Compound, Symmetry, Method, Magnetic moment [μB per atom]
tetragonal WCuBa2O6, I4/mmm, r²SCAN, 0.0
hexagonal Sn2Al3FeSc3, P-62m, r²SCAN, 0.0